Simulation summary

## Co(CO)₄(a) → Co(CO)₃(a) + CO(a) on Si-terminated CoSi₂(111) with 5.4 adsorbed CH₃ per nm², 1.12 nm² surface supercell
harmonic transition-state theory on optB88-vdW//rev-vdW-DF2 results
remark: the same calculation in rev-vdW-DF2 missed its lab check on clean surfaces' barriers; the surface itself rearranges; any barrier to entering the layer is left out; only an estimate, as no saddle converged; may be too fast, as any rise to the separated fragments isn't counted
log10 of the probability of reaction per impinging gas molecule at 300 °C, provided the layer does not block it: 0.0

## elemental iron in Im-3m, cleavage through a sheet of Sb on Fe sites in the (100) plane, Sb areal density 3.22 nm⁻², i.e. 1 per 4 in-plane primitive cells, uncharged cell, interlayer spacing 1.39 Å at the cut
DFT-PBEsol results
cleavage stress σ at an opening of 0.25 Å (unrelaxed): 24.0 GPa
cleavage stress σ at an opening of 0.45 Å (unrelaxed): 31.8 GPa
cleavage stress σ at an opening of 0.59 Å (unrelaxed): 33.2 GPa
cleavage stress σ at an opening of 0.65 Å (unrelaxed): 33.1 GPa
cleavage stress σ at an opening of 0.9 Å (unrelaxed): 27.8 GPa
cleavage stress σ at an opening of 1.4 Å (unrelaxed): 17.3 GPa

## NbN in Fm-3m, in shear on (110) along [001], other stresses relaxed
DFT-r2SCAN results
remark: in r2SCAN the structure is unstable, or nearly so, even before it's strained
true shear stress at a shear strain of 1.4%: 0.92 GPa
true shear stress at a shear strain of 3.5%: 2.49 GPa
true shear stress at a shear strain of 7%: 5.60 GPa
true shear stress at a shear strain of 10.5%: 8.12 GPa
true shear stress at a shear strain of 14%: 9.91 GPa
true shear stress at a shear strain of 14.9%: 10.0 GPa

## amorphous oxide of In and Zn in the atomic ratio 1:3, O atom (neighbours Zn at 1.99 Å (which has 4 O), Zn at 2.00 Å (4 O), Zn at 2.06 Å (4 O), In at 2.20 Å (4 O); 2.74 Å from the defect) at an O vacancy (charge +2; the missing O was bonded to 1 In and 3 Zn; nearest metals Zn at 2.3 Å, Zn at 2.3 Å, Zn at 2.5 Å, In at 2.5 Å and Zn at 3.1 Å), broadened by 1 eV, energy scale aligned to the experimental peak of ZnO
r2SCAN with a full core hole results
remark: such values missed their lab check; a learned potential made the glass; includes a lasting rearrangement of the glass
photon energy at which the O K-edge absorption cross section first reaches 0.25 Mb: 531.54 eV
center of mass of the O K-edge XAS spectrum between 528 and 548 eV: 538.45 eV
energy of the 1st of 3 peaks in the oxygen K-edge X-ray absorption spectrum: 533.1 eV
E_peak (O K-edge XAS, 2nd of 3 peaks): 536.6 eV
hν at O K-edge XAS peak 3 of 3: 540.8 eV

## In-Ga-Zn oxide (amorphous, 1:3:6 metal atomic ratio), O atom (bonded to 1 Ga and 2 Zn; 2.55 Å from the defect) at an O vacancy with one H 2.3 Å away (charge -1; as H on metal; the missing O was bonded to 1 Ga and 3 Zn; the metals nearest to the vacant site are Ga at 1.5 Å, Zn at 1.7 Å, Zn at 1.7 Å, Zn at 2.6 Å and In at 3.4 Å)
DFT-r2SCAN results
remark: not checked against measurements; a learned potential made the glass; metals trap two of the electrons, and in HSE06 such forms are almost never as stable as charge +1; without the cell's charged background, about 0.2 eV higher per unit of positive charge; with the core hole its sign may differ
O 1s BE shift (initial state only) vs. mean O BE of the defect-free film: -0.47 eV
O 1s BE shift (initial state only, same atom, defective minus pristine): -0.13 eV

## acetylacetone (enol) adsorbed on fluorinated α-Al2O3(1-102), with 8.2 terminal F and 8.2 bridging F per nm², molecular adsorption, coverage 0.82 nm⁻²
r2SCAN+rVV10 results
remark: not checked against measurements; the surface is metastable, as it has a lower form; a bond of the surface opens
adsorption energy, defined as E(adsorbate/surface) − E(surface) − E(free adsorbate): -2.72 eV

## the reaction Al(CH3)3* → Al(CH3)2* + CH3* on Al/Co-terminated CoAl(110) precovered with 6.6 CO per nm², 0.91 nm² cell
rev-vdW-DF2 results
remark: this method missed its lab check on clean surfaces' barriers; an adsorbed state may be short-lived; the layer rearranges into a higher form than its reference, and a lower one may exist; no saddle, as the path falls straight to the products; DFT didn't follow the whole path; the top lies below the separated reactants or products
ΔE_max of the proposed path vs. adsorbed reactant: -0.02 eV

## the reaction NH3* → NH2* + H* on Mo(110) precovered with 6.2 I per nm², 1.12 nm² cell
harmonic transition-state theory on optB88-vdW//rev-vdW-DF2 results
remark: the same calculation in rev-vdW-DF2 missed its lab check on clean surfaces' barriers
log10 of the forward rate coefficient in s⁻¹ at 200 °C: 2.9
log10 of the forward rate coefficient in s⁻¹ at 300 °C: 4.5
log10 of the forward rate coefficient in s⁻¹ at 400 °C: 5.7
log10 of the reverse rate constant in s⁻¹ at 300 °C, per site at unit coverages: -0.3

## the reaction SiHCl3* → SiHCl2* + Cl* on Si-terminated NbSi2(10-12) precovered with 5.2 I per nm², 1.53 nm² cell
optB88-vdW//rev-vdW-DF2 results
remark: the same calculation in rev-vdW-DF2 missed its lab check on clean surfaces' barriers; the surface itself rearranges
barrier height from the adsorbed reactant to the transition state: 1.69 eV

## hafnium zirconate in Pc, substitutional Al impurity at the Zr site adjacent to a substitutional La impurity at the Zr site, polar orthorhombic phase, Hf and Zr in alternate (001) planes, charge -1, spin 1/2, about C1 symmetry, nucleus: O with 1 O at 2.09 Å, 2 Hf at 2.14 to 2.21 Å and 1 Zr at 2.15 Å, with the most spin
r2SCAN on HSE06 geometries results
remark: this charge is never the stable one
quadrupolar coupling constant χ of oxygen-17: -7.59 MHz
N↑ − N↓ in the atom's Voronoi cell: 0.483 electrons

## GaAs(110) slab, initially bare, with F surface coverage of 17.7 atoms per square nanometre, removal of one surface atom as GaF3(g), surface unit cell of 1.35 nm²
rev-vdW-DF2//r2SCAN+rVV10 results
remark: not checked against measurements; a rebuilt layer, which a real surface needn't reach; an upper bound
energy of removal at the most favourable site found, using surface ligands where any are needed: 2.67 eV

## amorphous oxide of Ga and Zn in the atomic ratio 2:1, O atom (neighbours Ga at 1.88 Å (which has 4 O), Ga at 1.88 Å (4 O), Ga at 2.03 Å (5 O); 3.34 Å from the defect) at an O vacancy (charge 0; the missing O was bonded to 2 Ga and 2 Zn; nearest metals Zn at 2.1 Å, Ga at 2.2 Å, Ga at 2.2 Å, Zn at 2.3 Å and Ga at 3.5 Å)
r2SCAN with a full core hole results
remark: such values missed their lab check; a learned potential made the glass
O K-edge XANES onset shift (same atom, with defect minus without): -0.63 eV
change in oxygen K-edge X-ray absorption centroid energy from that of the same atom without the defect: 0.37 eV

## Ge-doped In₂O₃ (Ia-3, 4.8×10²⁰ cm⁻³, 1.56% of In sites substituted), ordered array of neutral impurities, 6 nearest-neighbor O, pure host's r2SCAN lattice, local symmetry -3, spin-orbit coupling neglected
DFT-r2SCAN results
remark: not checked against measurements; another form is close in energy, and other methods may prefer it
number of conduction electrons per impurity atom: 1

## tetragonal rutile tin(IV) oxide, substitutional W impurity at the Sn site, charge +1, spin 1/2, about D2h symmetry, nucleus: O with 1 W at 1.95 Å and 2 Sn at 2.15 Å, 1.95 Å from the atom with the most spin, mean of 2 alike
r2SCAN on HSE06 geometries results
remark: sensitive to the k-mesh; in a test radical the isotropic part was over 25% off the all-electron value
¹⁷O isotropic hyperfine coupling constant: 1.69 MHz
axial component of the ¹⁷O hyperfine tensor, (A∥ − A_iso)/2: 1.24 MHz

## aqueous [Ge(C7H4O3)(OH)3]⁻, trigonal bipyramidal, singlet, ligand bound by 1 carboxyl O and 1 phenolic O; ligand, in any protonation state: salicylate
ωB97M-V/SMD//B3LYP-D4 with no outer waters results
HOMO level: -8.638 eV
energy of the lowest unoccupied molecular orbital (which may be diffuse): 0.735 eV
solvation energy ΔE_solv in implicit solvent: -260.5 kJ/mol
electric dipole moment μ (centre-of-mass origin): 10.51 D

## Si on C's site near the interface of SiO2 on 4H-SiC(1-100), 5.6 Å into the 4H-SiC from interface 2, at a site bonded to 4 Si
TASK results
remark: one site in one model; shallow levels aren't counted
thermodynamically stable charge state with EF at the 4H-SiC valence band maximum: 1 e
stable charge state for EF at the 4H-SiC conduction band minimum: 0.00 e

## zinc monoxide, substitutional Ag impurity at the Zn site adjacent to a Zn vacancy, lowest-energy configuration for each charge state
HSEsol results
remark: not checked against measurements
algebraically smallest eigenvalue of Pij, the elastic dipole tensor, in the -2 charge state with EF at the valence-band edge (positive if the crystal expands): 1.5 eV
median eigenvalue of Pij for q = -2 and EF = Ev (positive = lattice expansion): 5.9 eV
largest eigenvalue of the defect force-dipole tensor at charge -2, with the Fermi level at the valence band edge (positive when the defect expands the lattice): 8.3 eV

## Ta₂AlC in P6₃/mmc, substitutional Ca impurity at the Al site
optB86b-vdW on r2SCAN geometries results
remark: not checked against measurements
solution energy of Ca relative to bulk Ca and bulk Al: 2.48 eV

## bare Rh(111) surface, ordered monolayer of the alcohol C18H38O (R-OH → RO* + ½ H2, R = octadecyl), molecules packed at 5.36 per nm², 1 to a cell
rev-vdW-DF2 results
remark: this kind of calculation missed its lab check
molecular layer thickness, taken as the vertical distance from the uncoated surface's top atom to the layer's top atom, H not counted: 24.1 Å

## the gas-phase abstraction RuH2(PF3)4 + CH3 → RuH(PF3)4 + CH4
ωB97X-D3(BJ) results
reaction entropy ΔSr (298 K, 1 bar): -4.6 J/(mol K)
reaction zero-point energy change ΔE_ZPE: 17.4 kJ/mol

## clean Ge(111)-2x2, adatom model, reaction Si4H10(g) → Si2H5* + Si2H5* (dissociative adsorption; Si2H5 goes to the Ge rest atom and Si2H5 to the Ge adatom) at an adatom and the nearest rest atom (bare Ge and bare Ge), surface cell area 1.66 nm²
rev-vdW-DF2//r2SCAN+rVV10 results
remark: r2SCAN+rVV10 missed its lab check on barriers
activation energy with respect to the adsorbed reactant: 0.73 eV
transition state energy with respect to the isolated reactants: 0.16 eV
reverse activation barrier Ea(rev): 1.38 eV
energetic span of the reaction path (largest rise from any state to a later one): 0.73 eV

## amorphous oxide of In and Ga in the atomic ratio 2:1, O atom (neighbours Ga at 1.84 Å (which has 4 O), In at 2.14 Å (5 O), In at 2.15 Å (6 O)), defect-free, melt-quenched sample 6
HSE06 ΔSCF on r2SCAN geometries results
remark: not checked against measurements; a learned potential made the glass
O 1s core-level shift (CLS) from the mean O binding energy in the pristine film: -0.06 eV

## amorphous oxide of In and Zn in the atomic ratio 1:1, Zn atom (bonded to 4 O; 3.85 Å from the defect) at an O vacancy (charge +2; the missing O was bonded to 4 In; nearest metals In at 2.6 Å, In at 2.7 Å, In at 2.7 Å, In at 2.8 Å and Zn at 3.4 Å)
LAK on r2SCAN geometries results
remark: such values missed their lab check; a learned potential made the glass; includes a lasting rearrangement of the glass
⁶⁷Zn NMR quadrupolar coupling parameter C_Q: 24.2 MHz

## activated complex in the gas-phase protolytic reaction between Ga(CH₃)(NH₂)₂ and NH₃ that yields Ga(NH₂)₃ and CH₄, singlet-state reaction
ωB97X-D3(BJ) results
interatomic distance R(H-C) of the incipient bond: 1.43 Å
Mayer bond order of the incipient H···C bond: 0.46